Calculated properties

cubic MgPt<sub>2</sub>Ga in Fm-3m, No. 225 by RPA@r2SCAN → formation energy -0.7 eV/atom
cubic Hf<sub>3</sub>Al in Pm-3n, No. 223 by LDA → formation energy -0.2 eV/atom